Formula  Symmetry  System  Method  Remark  Result
reaction MoHCp(CO)3* + O* → MoH(CO)3* + cyclo[CH(O)CHCHCHCH]* on Mo(110) precovered with 11.4 O per nm²  -  cell cross-section 1.75 nm^2  harmonic transition-state theory on optB88-vdW//rev-vdW-DF2  the same calculation in rev-vdW-DF2 missed its lab check on clean surfaces' barriers; a bond is so stretched that an adsorbate may be little more than its pieces; it may split as it lands; the layer rearranges into a lower form than its reference; the layer has a lower arrangement that the search missed; the barrier may be far too high, as the path may not begin at the reactant's lowest pose; only an estimate, as no saddle converged; may be too fast, as any rise to the separated fragments isn't counted  common logarithm of the rate constant of the forward reaction in s⁻¹ per site, at 200 °C and unit coverages -21.1; common logarithm of the rate constant of the forward reaction in s⁻¹ per site, at 300 °C and unit coverages -14.8; common logarithm of the rate constant of the forward reaction in s⁻¹ per site, at 400 °C and unit coverages -10.3
Br-exchanged hydroxylated monoclinic HfO2(-111) slab with 2.3 terminal and 2.3 bridging OH nm⁻² and 0.8 Br nm⁻² in place of OH  -  recoil ejection of Br from the surface, 1.31 nm² slab at 0 K, outermost Br launched along the outward normal, 3 bonds to substrate Hf  r²SCAN molecular dynamics  not checked against measurements; it probably comes clear as an ion, and the cost of making it neutral is counted  E_th for recoil ejection 5.50 eV; ratio of threshold recoil energy to frozen-atom removal energy 1.09
amorphous mixed oxide of indium, gallium and zinc in the atomic proportions 1:3:6  -  Ga atom (bonded to 4 O; 3.77 Å from the defect) at an O vacancy holding two H (charge 0; as two H on metals; the missing O was bonded to 4 Zn; nearest metals Zn at 1.8 Å, Zn at 2.1 Å, Zn at 2.4 Å, Zn at 2.8 Å and Ga at 3.4 Å)  r²SCAN  such values missed their lab check; a learned potential made the glass  ⁷¹Ga C_Q 15.8 MHz; η (EFG) 0.75
MgO  -  rhodium incorporated on the magnesium sublattice, charge +2, spin 1/2, about D4h symmetry, nucleus: Rh with 6 O at 1.99 to 2.04 Å, part of the defect and with the most spin  DD-PBE0 on HSE06 geometries  -  net spin within the atom's Voronoi cell 0.763 electrons
bare Ag(111)  -  ordered monolayer of the sulfonic acid C18H38O3S (R-SO3H → RSO3* + ½ H2, R = octadecyl), 4.63 molecules per nm², 1 per cell  optB88-vdW on rev-vdW-DF2 geometries  this kind of calculation missed its lab check; such changes were mostly too negative; noisy by about 0.05 eV  change in work function after coating (Δφ) -1.07 eV
GaAs(110) (initially clean) + 4.4 HBr(ads) per nm²  -  removal of one surface atom as GaBr(g), 1.35 nm^2 surface supercell  HSE06//r²SCAN+rVV10  not checked against measurements; an upper bound  removal energy at the easiest site found, with any ligands taken from the surface 3.08 eV
NiO(100) at zero adsorbate coverage  -  etch step CCl4(g) → CCl3 (on 2 Ni) + Cl (on 1 Ni), where the CCl3 is held only through its Cl, with no bond from its C to the surface (CCl4 breaking its C-Cl bond), 1.38 nm^2 surface supercell  HSE06-D3(BJ)//r²SCAN+rVV10  not checked against measurements; a spin crossing wasn't calculated; no Hubbard U  activation energy from the adsorbed state 1.46 eV; TS energy relative to separated reactants 0.74 eV; reverse barrier 0.21 eV; effective barrier, defined as the largest rise from any state to a later state 1.46 eV
hydrogenated amorphous silicon-carbon alloy (a-SiC:H) with 42 at.% H (model composition Si40C44H60)  -  reaction Si-C + H2S → Si-SH + H-C of one molecule with one Si-C bond, at one 1.9 Å bond chosen for a low-lying TS, where the attacked Si has 4 C neighbors and the leaving C has 4 Si, at 84°, 104° and 136° to the bond  r²SCAN+rVV10  this method missed its lab check on reaction energies; the glass is a bond-switching model  energy of reaction from the separated gas molecule and glass, negative when energetically favored 0.63 eV
monoclinic ZrO2  P21/c  Se on O's site, on the O site with 4 Zr neighbours at a mean 2.21 Å, net spin 0 μB at charge +4 and 1 μB at charge +3, in a metastable form at charge +3  DD-r²SCAN  it has rearranged away from the named sites; one charge is never the lowest (negative U)  (4+/3+) transition level above the valence band 3.10 eV; (4+/3+) transition level below the conduction band 2.91 eV
fluorinated alpha-Al2O3(0001), 10.2 F/nm²  -  ligand transfer F* + Al(CH3)3 → CH3* + AlF(CH3)2, which hands CH3 to a top Al atom (originally bonded to 2 O and 2 F; already with 2 CH3 in place of as many F), 1.37 nm^2 surface supercell  ωB97M-V//r²SCAN+rVV10  not checked against measurements; the starting surface has a lower form  adsorption energy before reaction (negative if bound) -1.12 eV; ΔE_rxn (separated reactants → adsorbed products, before desorption) 0.49 eV
cyclo[C(CH2)CHCHCHCH]* → cyclo[C(CH)CHCHCHCH]* + H* on Rh(100)  -  -  harmonic transition-state theory on RPBE//rev-vdW-DF2  -  log10 of the forward rate coefficient in s⁻¹ at 200 °C 3.9; log10 of the forward rate coefficient in s⁻¹ at 300 °C 5.4; log10 of the forward rate coefficient in s⁻¹ at 400 °C 6.6; log10(k_rev/s⁻¹) at 300 °C, per site at unit coverages 8.0; log10 of the reactive uptake coefficient per gas-surface collision at T = 300 °C 0.0
TiB2  P6/mmm  interstitial Cl, most stable site, Cl next to 1 B and 3 Ti, Cl taken from HCl with release of H2  RPBE on rescaled r²SCAN geometries  not checked against measurements  solution energy without ZPE correction 12.73 eV; ZPE-corrected solution energy (ZPE from r2SCAN) 12.79 eV
antipolar orthorhombic (Pbca) HfO2 doped with 3.12 cat.% Be, charge-compensated by oxygen vacancies on 1.56% of the O sites  -  -2% biaxial strain relative to the polar phase's (111) plane, lowest-energy orientation for this phase, one Hf31BeO63 SQS cell  PBEsol  not checked against measurements  shortest pseudocubic lattice parameter 4.971 angstrom; intermediate pseudocubic lattice constant 4.997 angstrom; long-axis lattice parameter of the pseudocubic cell 5.181 angstrom
amorphous mixed oxide of indium, gallium and zinc in the atomic proportions 1:1:2  -  Zn atom (bonded to 4 O; 3.56 Å from the defect) at an O vacancy holding two H (charge +2; as one H on metal and a hydroxyl; the missing O was bonded to 1 In, 1 Ga and 2 Zn; nearest metals Zn at 2.0 Å, Zn at 2.0 Å, In at 2.2 Å, Ga at 2.4 Å and Zn at 3.4 Å)  HSE06 on r²SCAN geometries  such values missed their lab check; a learned potential made the glass  ⁶⁷Zn C_Q 15.0 MHz
bare (10-10)-oriented GaN surface  -  ordered monolayer of C6H6O (R-OH → RO* + H*, R = phenyl, H* on a surface anion), Γ = 2.43 molecules nm⁻², 2/cell  r²SCAN+rVV10 on rev-vdW-DF2 geometries  not checked against measurements  ΔE_rxn per molecule (vs uncoated surface + gas, negative if favourable) -3.42 eV
aqueous conversion of [Hf(C2H4NO2)(OH)2(H2O)3]⁺ (pentagonal bipyramidal, singlet, ligand bound by 1 amine N and 1 carboxyl O) to [Hf(C2H5NO2)(OH)3(H2O)]⁺ (octahedral, singlet, ligand bound by 2 carboxyl O, protonated at amine N)  -  balanced by liquid water; ligand, in any protonation state: glycinate  r²SCAN-D4/SMD//B3LYP-D4 with no outer waters  not checked against measurements  change in standard Gibbs free energy at 25 °C 1.0 kJ/mol
gaseous Mo(vtms)(CO)5⁺  -  doublet, cation of: pentacarbonyl(vinyltrimethylsilane)molybdenum  ωB97X-D3(BJ)  -  distance from the Mo centre to the nearest ligand C atom 2.073 angstrom; maximum Mo–C distance (central atom to ligand) 2.398 angstrom; θ_min(C–Mo–C) 87 deg; max. bond angle C-Mo-C 177 deg; smallest C-Mo-vtms angle 89 degrees; largest C-Mo-vtms angle 175 degrees
near-interface H interstitial in Si3N4/Si(111)  -  0.6 Å into amorphous Si3N4 from interface 1, bonded to 1 N at charge +1 and to 1 Si at charge -1, E_F at the Si VBM, H2 molecule reference  HSE06  one site in one model; not checked against measurements  E_form(q = -1) 1.85 eV
amorphous oxide of In and Ga in the atomic ratio 1:2  -  Ga atom (bonded to 5 O; to 4 O without the defect; 2.44 Å from the defect) at an O vacancy holding two H (charge +2; as one H on metal and a hydroxyl; the missing O was bonded to 1 In and 2 Ga; nearest metals Ga at 1.9 Å, In at 2.2 Å, Ga at 2.5 Å, Ga at 2.8 Å and Ga at 3.6 Å)  LAK on r²SCAN geometries  such values missed their lab check; a learned potential made the glass  ⁷¹Ga C_Q -16.6 MHz
4H-SiC  -  arsenic incorporated on the silicon sublattice paired with a nitrogen interstitial, 4H polytype, charge +1, C1 symmetry, local vibrational mode: the 2nd highest of 4  r²SCAN  -  ν_harm 1017 cm^-1; harmonic frequency ω with nitrogen-15 substituted for the defect's nitrogen-14 atom 991 cm^-1
Si (Fd-3m) with In on 0.781% of the Si sites (3.9×10²⁰ cm⁻³)  -  periodic array of neutral dopants, at the undoped r2SCAN lattice, no spin-orbit coupling  r²SCAN  not checked against measurements  energy shift upon doping of the lowest component of the split valence band maximum -0.362 eV; VBM spectral weight (lowest split component) 20 %; doping-induced shift of the second-lowest sublevel of the split valence band edge 0.143 eV; spectral weight w of the second-lowest-lying state split from the VB edge 79 %
cubic diamond (C)  -  sulfur–vacancy pair, spin magnetic moments of 1 and 0 μB in charge states -1 and -2, respectively  r²SCAN  such values missed their lab check  reorganization energy in charge state -1, from the optimized geometry of charge state -2 0.17 eV; Huang–Rhys factor in charge state -1, starting from the geometry of charge state -2 1.9; effective mode energy in charge state -1, one-dimensional -1/-2 configuration coordinate 88 meV; reorganization energy in charge state -2, from the optimized geometry of charge state -1 0.16 eV; Huang–Rhys factor in charge state -2, starting from the geometry of charge state -1 1.9; effective mode energy in charge state -2, one-dimensional -1/-2 configuration coordinate 88 meV
(111) face of bare aluminum  -  ordered monolayer of the phosphonic acid C11H25O4P (R-PO(OH)2 → RPO3H* + ½ H2, R = 11-hydroxyundecyl), Γ = 4.15 molecules nm⁻², 2/cell  BEEF-vdW on rev-vdW-DF2 geometries  not checked against measurements; a thicker slab binds a little more weakly  ΔE_rxn per molecule (vs uncoated surface + gas, negative if favourable) -3.04 eV
interstitial H near the interface of SiO2 on 4H-SiC(11-20)  -  1.5 Å into the 4H-SiC from interface 1, bonded to 1 C + 1 Si at charge +1, bonded to 2 Si at charge -1  r²SCAN  one site in one model; shallow levels aren't counted  stable charge state q at E_F = E_V (4H-SiC) 1 e; q at E_F = E_CBM (4H-SiC) -1 e